Calculated properties

At the r²SCAN level, TaAs (tantalum monoarsenide) (space group I41md) shows a heat of formation of -0.64 eV/atom.